With GGA-PBEsol, we obtain for In₄GaP₄Bi [Imm2, #44] a lowest zone-center optical phonon frequency (negative if imaginary) of 16.41 cm⁻¹.